{"formula": "Cd2Mg5S7", "sg": "R3m", "xc": "r2SCAN", "average electron effective mass [m_e]": 0.26}